optB88-vdW//r2SCAN+rVV10 predicts that the reaction [C6H6N]* + LaCp3 → C5H5* + [C6H6N]La(C5H5)2 (LaCp3 = tris(cyclopentadienyl)lanthanum) at a full inhibitor layer of aniline (bound by aniline + OH* → C6H6N* + H2O; 4.2 per nm²) on amorphous HfO$_2$ with 6.7×10¹⁴ OH/cm² (1.19 nm² supercell) (remark: not checked against measurements; from a constrained structure, not a true saddle; one patch of a glass that a learned potential made; the constraint may raise the top) has a transition-state energy (relative to the separated reactants) of 1.15 eV and an activation barrier (from the adsorbed state) of 2.28 eV.
rev-vdW-DF2//r2SCAN+rVV10 predicts that the reaction [C6H5N]H* + Mo(NtBu)2(NMe2)2 → [C6H5N]Mo(NtBu)2(NMe2)* + HNMe2 (Mo(NtBu)2(NMe2)2 = bis(tert-butylimido)bis(dimethylamido)molybdenum) at a full inhibitor layer of aniline (bound by aniline → C6H6N* + ½ H2; 2.7 per nm²), less one molecule per cell, on bare W(110) (1.48 nm² cell) (remark: not checked against measurements) has a transition-state energy (relative to the separated reactants) of -0.21 eV, an activation barrier (from the adsorbed state) of 0.82 eV, a reaction energy (from the separated reactants to the adsorbed products) of -0.69 eV and a reaction energy (from the separated reactants to the separated products) of -1.36 eV.